Computed values

O interstitial (O_i) near the interface, m-HfO2(001) on a-SiO2, 0.3 Å into the monoclinic HfO2 from interface 2, bonded to 2 O at charge +2, bonded to 2 Hf + 1 Si at charge -2 / HSE06 (remark: one site in one model; a metastable level; this method missed its lab check) / thermodynamic transition level ε(0/-1) referenced to the valence band maximum of monoclinic HfO2 2.81 eV / (0/-1) charge-state transition energy measured downward from the bottom of the monoclinic HfO2 conduction band 2.87 eV / 0/-1 CTL referenced to the VBM of amorphous SiO2 3.42 eV / energy from the 0/-1 transition level up to the amorphous SiO2 CBM 4.05 eV / thermodynamic transition level ε(-1/-2) referenced to the valence band maximum of monoclinic HfO2 2.21 eV / (-1/-2) charge-state transition energy measured downward from the bottom of the monoclinic HfO2 conduction band 3.47 eV